First-principles data

[PBEsol ΔSCF on HSE06 geometries] Si₀.₇₅Ge₀.₂₅(110)/SiO₂ heterostructure with the Si₀.₇₅Ge₀.₂₅ epitaxially strained to Si, O atom (bonded to 1 P at 1.59 Å and 1 Si at 1.60 Å with an angle of 159°; bonded to the added P; 3.9 Å into the amorphous SiO2 from the interface) at a Si dangling bond (backed by three O) with P in place of the Si (charge 0; 4.3 Å into the amorphous SiO2 from the interface) in a stack (remark: atoms' shifts narrowly missed their lab check; one small model of the interface): O 1s core-level shift relative to the same atom in the defect-free structure = 0.01 eV, O 1s chemical shift due to initial-state effects, relative to the same atom in the defect-free system = 0.28 eV, final-state contribution to the O 1s core-level shift relative to the same atom without the defect = -0.27 eV
[HSE06 ΔSCF] amorphous Al2O3 on amorphous In3GaZn2O8, O atom (bonded to 1 Zn at 1.95 Å and 2 In at 2.05 to 2.19 Å; 2.8 Å from the defect's centre; 6.5 Å into the amorphous In3GaZn2O8 from the other interface) at Al on In's site with added H (charge +1; 6.9 Å into the amorphous In3GaZn2O8 from the interface) in a stack (remark: atoms' shifts narrowly missed their lab check; one small model of the interface): O 1s core-level shift relative to the same atom in the defect-free structure = 0.60 eV